First-principles data

formula	system	functional	remark	result
clean Si(001) 2×1	reaction SiH3CH3(g) → SiH2CH3* + H* (dissociative adsorption; SiH2CH3 goes to the Ge atom and H to the Si atom) at the two atoms of one dimer (bare Si and bare Ge), 2.36 nm² surface cell	r²SCAN+rVV10	not checked against measurements	adsorption energy before reaction (negative if bound) -0.66 eV; reaction energy (from the separated reactants to the product) -2.05 eV
H-terminated AlN(000-1)	reaction SiH4(g) + H* → SiH3* + H2(g) (exchange with a surface group; the molecule's H atom bonds to the surface group's H atom, and the rest of the molecule stays on the surface) at a surface N atom, three-quarters of the surface atoms H-terminated, A = 1.00 nm² per cell	RPBE//r²SCAN+rVV10	not checked against measurements	adsorption energy before reaction (negative if bound) 0.09 eV; reaction energy (from the separated reactants to the separated products) 0.19 eV; reaction energy (from the separated reactants to the adsorbed products, before desorption) 0.21 eV; desorption energy of the gaseous product -0.01 eV
bare α-Al2O3(0001)	C atom (bonded to H and 2 C) of intact adsorbed acetylacetone (enol), coverage 0.73 per nm²	r²SCAN ΔSCF on r²SCAN+rVV10 geometries	not checked against measurements; at best metastable, as a reacted form is lower	initial-state part of the C 1s shift (relative to C bonded to H and 2 C in gaseous Hacac) 1.53 eV
amorphous InGaZnO4 (a-InGaZnO4)	O atom (bonded to 2 In, 1 Ga and 1 Zn; 3.99 Å from the defect) at an O vacancy (charge 0; the missing O was bonded to 1 In, 1 Ga and 2 Zn; nearest metals Ga at 1.5 Å, Zn at 1.7 Å, In at 2.3 Å, Zn at 2.6 Å and Zn at 3.3 Å)	DFT (r2SCAN)	not checked against measurements; a learned potential made the glass; with the core hole its sign may differ	initial-state O 1s binding-energy shift (relative to its element's mean in the defect-free film) 0.26 eV; initial-state O 1s binding-energy shift (relative to the same atom without the defect) 0.01 eV